With LDA, we obtain for Zr2CB (P4/mmm) an electronic density of states near the Fermi level (within about 0.2 eV) of 0.353 states/eV per atom and an average Fermi velocity of 6.833 10⁵ m/s.
With r²SCAN, we obtain for Hf1 Ti2 (C2/m) (+1.2% uniaxial strain parallel to [001]) an electronic density of states near the Fermi level (within about 0.2 eV) of 0.922 states/eV per atom, an energy relative to the unstrained structure of 1.075 meV atom⁻¹ and a uniaxial stress (+ tensile, − compressive) of 1.573 GPa.
Calculations on HfZr2N3 (P-3m1) (-1% biaxial strain in the (0001) plane) with GGA-PBEsol yield an electronic density of states near the Fermi level (within about 0.2 eV) of 0.296 states/eV per atom, an energy relative to the unstrained structure of 3.559 meV atom⁻¹ and a direction-averaged in-plane stress σ_ip (positive for tension) of -4.902 GPa.
Calculations on NiSi2 (Fm-3m) (+2% biaxial strain in the (001) plane) with MS2 yield an electronic density of states near the Fermi level (within about 0.2 eV) of 0.292 states/eV per atom and an average Fermi velocity of 6.361 10⁵ m/s.
With optB88-vdW, we obtain for Co1 Mn1 (P-6m2) (lattice fixed to that of TiCo) an electronic density of states near the Fermi level (within about 0.2 eV) of 1.399 states/eV per atom, an average Fermi velocity of 2.311 10⁵ m/s, a near-E_F spin polarization of 2.65 % and a max. atomic spin moment m_s of 3.158 Bohr magnetons.
With GGA-PBEsol, we obtain for Co1 Ni1 Pd1 (P3m1) (-3% biaxial strain parallel to (11-20)) an electronic density of states near the Fermi level (within about 0.2 eV) of 1.228 states/eV per atom, an average Fermi velocity of 2.904 10⁵ m/s, a near-E_F spin polarization of -73.75 % and a max. atomic spin moment m_s of 1.822 Bohr magnetons.
With revPBE, we obtain for Ge1 Si1 V1 (F222) (biaxially strained by +2.4% in the (010) plane, cell otherwise fixed) an electronic density of states near the Fermi level (within about 0.2 eV) of 0.699 states/eV per atom.
Calculations on Nb1 O6 Pb1 Sr2 (Fm-3m) with rSCAN yield an electronic density of states near the Fermi level (within about 0.2 eV) of 0.179 states/eV per atom.
With PBE+SOC, we obtain for a free-standing 2D crystal of Mo1 Re1 S2 Se2 an electronic density of states near the Fermi level (within about 0.2 eV) of 0.474 states/eV per atom.
With LDA, we obtain for HfTa2NbC4 (Cm) an electronic density of states near the Fermi level (within about 0.2 eV) of 0.308 states/eV per atom.
With r²SCAN, we obtain for Ca1 Zn2 (P6/mmm) (-1% biaxial strain parallel to (0001)) an electronic density of states near the Fermi level (within about 0.2 eV) of 0.626 states/eV per atom, an average Fermi velocity of 6.522 10⁵ m/s and a direction-averaged in-plane stress σ_ip (positive for tension) of -0.737 GPa.
Calculations on ordered Zr0.8Ti0.2N (R-3m) with r²SCAN yield an electronic density of states near the Fermi level (within about 0.2 eV) of 0.346 states/eV per atom.